DFT results

transition-state theory on optB88-vdW//r2SCAN+rVV10 (no better than guessing on published processes) run on bare Cu(111) versus amorphous HfO2 with 6.7 OH per nm², initial uptake of HfI4 after the inhibitor (dimethylamino)trimethylsilane (100 Pa; a full layer wherever it stays), precursor at 10 Pa (remark: r2SCAN+rVV10 missed its lab check on sticking probabilities; first steps on ideal surfaces, not a film's selectivity; one patch of a glass that a learned potential made; this approach missed its lab check on selectivity; uptake on Cu(111) may be too high; uptake on HfO2 is rough) finished: log10 of the uptake rate on Cu(111) over that on HfO2 (150 °C) = 5.2, log10 of the uptake rate on Cu(111) over that on HfO2 (250 °C) = 5.3
r2SCAN+rVV10//rev-vdW-DF2 run on NH3(ads) → NH2(ads) + H(ads) on Si-terminated PtSi(011) (axes b < a < c) (remark: the same calculation in rev-vdW-DF2 missed its lab check) finished: activation barrier from the adsorbed reactant = 0.90 eV, energy of the transition state relative to the gas-phase reactant = -0.51 eV
HSE06 hybrid DFT run on zinc-blende InP in F-43m, Li on In's site, net spin 1 μB at charge -1 and 0 μB at charge -2 (remark: from an extrapolated curve; such barriers missed their lab check, and real ones can be far lower) finished: Marcus capture barrier (electron capture at charge -1) = 0.52 eV, classical capture barrier from the configuration-coordinate curves (hole capture at charge -2) = 0.01 eV, Marcus capture barrier (hole capture at charge -2) = 0.00 eV
transition-state theory on CCSD(T)//PBE0-D3(BJ) run on gas-phase reaction IrCp(C2H4)2 + NH3 → Ir(NH2)(C2H4)2 + CpH (remark: not checked against measurements; the saddle lies below the separated products; the barrier from the reactants' complex may be much higher) finished: log10 of the rate per molecule in s⁻¹ under 100 Pa of the co-reactant (200 °C) = -15.9, log10 of the rate per molecule in s⁻¹ under 100 Pa of the co-reactant (300 °C) = -12.8, log10 of the rate per molecule in s⁻¹ under 100 Pa of the co-reactant (400 °C) = -10.7
GGA-PBEsol run on wurtzite AlN doped with 25% Lu on the cation sites, 0 GPa, Al36Lu12N48 quasirandom supercell, single configuration (remark: the same calculation in r2SCAN+rVV10 missed its lab check) finished: electromechanical coupling kt² = 14.5 %
r2SCAN+rVV10 run on amorphous Si3N4, surface groups: 4.3 NH2/nm² + 4.3 NH/nm², reaction [C5H8O2]H* + RuO4 → [C5H8O2]ORuO2(OH)* at a full inhibitor layer of pivalic acid (bound by tBuCOOH + NH2* → C5H9O2* + NH3; 3.4 per nm²), cell footprint 1.16 nm² (remark: an unconfirmed saddle; one patch of a glass that a learned potential made; the slab has a lower form) finished: Bader charge of the reacting C atom at the transition state = -0.07 e, Bader charge of the reacting H atom at the transition state = 0.43 e
DD-RSH-CAM run on zinc-blende GeSi, interstitial fluorine (remark: a lower state may be missing; this method missed its lab check) finished: transition level above valence band (+1/-1) = 0.33 eV, transition level below conduction band (+1/-1) = 0.67 eV
RPBE run on Au transport along the Σ9 (221) symmetric [1-10]-tilt grain boundary in face-centered cubic Cu (remark: the same calculation in r2SCAN missed its lab check) finished: segregation energy from its most stable site in bulk Cu (negative if bound) = -0.17 eV
ωB97M-V//ωB97X-D3(BJ) run on gaseous CuCl(C2H4), name: chloro(ethylene)copper finished: Cl 3p share of the orbital emptied by vertical ionization = 66 %, Cu 3d share of the orbital emptied by vertical ionization = 33 %, root-mean-square radius of the orbital emptied by vertical ionization = 1.5 Å
DD-r2SCAN run on hafnium zirconate in Pc, interstitial hydrogen adjacent to a substitutional fluorine impurity at the oxygen site, atomically ordered alloy, global-minimum geometry for each charge state q (remark: not checked against measurements) finished: lowest principal value of the elastic dipole (positive if it expands the crystal) (charge 0) = -1.4 eV, middle principal value of the elastic dipole (positive if it expands the crystal) (charge 0) = 3.6 eV, highest principal value of the elastic dipole (positive if it expands the crystal) (charge 0) = 8.6 eV
harmonic transition-state theory on RPBE//rev-vdW-DF2 run on the reaction CH3C(CH)OH* → CH3C(CH)O* + H* on Ni/Si-terminated NiSi(111) finished: log10 of the forward rate constant in s⁻¹ (200 °C) = 6.6, log10 of the forward rate constant in s⁻¹ (300 °C) = 7.7, log10 of the forward rate constant in s⁻¹ (400 °C) = 8.4, log10 of the backward rate constant in s⁻¹ (300 °C, per site at unit coverages) = -5.0
r2SCAN+rVV10 run on SiOCH model surface of methylated a-SiO2 (2.8 Si-CH3/nm², 1.4 OH/nm²), reaction O-H* + Ru(cymene)(chd) → O-Ru(cymene)(chd·H)* (Ru(cymene)(chd) = (1,3-cyclohexadiene)(p-cymene)ruthenium) at a full inhibitor layer of (dimethylamino)trimethylsilane (bound by SiMe3(NMe2) + H* → SiC3H9* + C2H7N; 0.7 per nm²), cell footprint 1.45 nm² (remark: not checked against measurements; from a constrained structure, not a true saddle; one patch of a glass that a learned potential made; the slab may have a lower form) finished: transition-state energy (relative to the separated reactants) = 0.86 eV, activation barrier (from the adsorbed state) = 1.67 eV, shift of the transition-state energy by the inhibitor (inhibited less uninhibited surface, each at its best site) = 0.86 eV
LAK on r2SCAN geometries run on amorphous ternary oxide containing indium and gallium in a mole ratio of 2 to 1, hydroxyl's O at interstitial H (charge +1) (remark: such values missed their lab check; a learned potential made the glass; some sites include a lasting rearrangement of the glass) finished: size of the quadrupole coupling C_Q of ¹⁷O (mean over 8 sites) = 5.26 MHz, size of the quadrupole coupling C_Q of ¹⁷O (lowest of 8 sites) = 3.84 MHz, size of the quadrupole coupling C_Q of ¹⁷O (highest of 8 sites) = 7.21 MHz, scatter (1σ) of the size of the quadrupole coupling C_Q of ¹⁷O (over 8 sites) = 1.04 MHz, size of the quadrupole coupling C_Q of ¹⁷O (mean over the 3 sites where it's bonded to 3 In) = 4.96 MHz, size of the quadrupole coupling C_Q of ¹⁷O (mean over the 3 sites where it's bonded to 1 In and 2 Ga) = 5.00 MHz
a collision-limit estimate on PBE0-D3(BJ) with Lindemann falloff run on gas-phase reaction CH3C(CH2)CCH → CH2CCCH + CH3 (remark: not checked against measurements) finished: log10 of an upper bound on the rate constant in s⁻¹ (300 °C, in 100 Pa of N2) = -14.1
LAK on r2SCAN geometries run on amorphous oxide with a metal composition of In:Ga:Zn = 1:2:1, In atom (neighbours O at 2.07, 2.09, 2.11, 2.15 and 2.34 Å; nearest metal Ga at 3.10 Å; 6.45 Å from the defect) at an O vacancy holding one H (charge 0; as H on metal; the missing O was bonded to 1 In and 2 Ga; nearest metals Ga at 1.9 Å, Ga at 1.9 Å, Zn at 3.0 Å, Ga at 3.1 Å and Ga at 3.2 Å) (remark: not checked against measurements; a learned potential made the glass; the isotropic part lacks core polarization; this form is never the stable one in HSE06) finished: isotropic ¹¹⁵In hyperfine coupling = 146 MHz, principal ¹¹⁵In hyperfine value (smallest in size) = 128 MHz, principal ¹¹⁵In hyperfine value (middle in size) = 130 MHz, principal ¹¹⁵In hyperfine value (largest in size) = 179 MHz
PBEsol on HSE06 geometries run on 4H-carborundum in P63mc, substitutional zinc impurity at the silicon site, 4H polytype, charge +1, spin 3/2, on the hexagonal site of Si, about C3v symmetry, nucleus: C with 3 Si at 1.87 Å and 1 Zn at 2.08 Å, with the most spin, mean of 4 alike finished: isotropic ¹³C hyperfine coupling a = 6.87 MHz, axial ¹³C hyperfine coupling b (A∥ = a + 2b) = 7.65 MHz, net spin on the atom (in its Voronoi cell) = 0.307 electrons